We ran PBEsol on cubic Ni2In (space group Fd-3m, cubic) (remark: without LO-TO splitting) and found that its highest zone-center phonon frequency is 333 cm-1.

We ran r²SCAN+D3(BJ)-ATM on tetragonal Li2InGaS4 (space group I-4, tetragonal) and found that its mean electron effective mass is 0.35 m_e.

When tetragonal CdSe (space group I4/m, tetragonal) is calculated with CAM-B3LYP (remark: without LO-TO splitting), the highest zone-center phonon frequency is 223 cm-1.

We ran PBEsol+SOC on rhombohedral MgTi2C (space group R-3m, rhombohedral) and found that its density of states within about 0.2 eV of the Fermi level is 0.571 states/eV per atom and its mean Fermi velocity is 2.516 10⁵ m/s.

When tetragonal LuScO2S (space group P4mm, tetragonal) is calculated with rSCAN, the calculated band gap is 3.5 eV.

We ran PBEsol on monoclinic Sr2Ni2Ru2Si3Ge (space group C2, monoclinic) (+1.5% biaxial (001) strain at constant perpendicular cell length) and found that its density of states within about 0.2 eV of the Fermi level is 0.414 states/eV per atom, its energy relative to the unstrained cell is 5.312 meV/atom and its mean in-plane stress, positive in tension is 3.100 GPa.

We ran HISS on trigonal Li3YSc2S3Te3 (space group P31m, trigonal) and found that its calculated band gap is 2.4 eV.

We ran r²SCAN on monoclinic Mg2HfGe3O10 (space group Cm, monoclinic) and found that its density is 5.570 g/cm³, its mean distance to the nearest neighbour is 1.892 Å, its lattice constant a is 9.787 Å, its lattice constant b is 3.733 Å, its lattice constant c is 9.878 Å and its β of the conventional cell is 91.74 °.

When orthorhombic YNaSSe (space group Cmmm, orthorhombic) is calculated with PBEsol, the hole mass (harmonic mean over directions) is 0.386 m_e, the shear modulus (Hill average) is 33.30 GPa, the Young's modulus (Hill average) is 83.60 GPa, the Poisson's ratio (Hill average) is 0.255 and the longitudinal speed of sound in a polycrystal is 5.054 km/s.

We ran BEEF-vdW on trigonal Ta2Nb3VC3 (space group P3m1, trigonal) and found that its calculated band gap is 0.0 eV.

We ran TM on orthorhombic NbMo2 (space group Cmcm, orthorhombic) (at 2 GPa) and found that its volume is 16 Å³/atom.

When MgCu2-type BaPt2 is calculated with PBEsol, the density of states within about 0.2 eV of the Fermi level is 0.582 states/eV per atom, the Drude plasma energy (mean over directions) is 3.728 eV and the resistivity times mean free path, ρλ (mean over directions) is 17.24 10⁻¹⁶ Ω m².